* CoLaSi (space group P4/nmm): r2SCAN stabilisation energy of spiral magnetic order with respect to the lowest-energy collinear order 0.0 meV per magnetic atom, spin rotation per unit length along the spiral propagation direction 0 ° per nm, angle away from parallel or antiparallel alignment for the spiral's nearest rotating spins 0.00 degrees
* RbNaO (space group P4/nmm): r2SCAN calculated energy band gap 2.92 eV
* La2NbO5 (space group I4/m): r2SCAN total magnetic moment per atom 0.00 μ_B/atom
* Pd7Se4 (space group P2_12_12): r2SCAN total magnetic moment per atom 0.00 μ_B/atom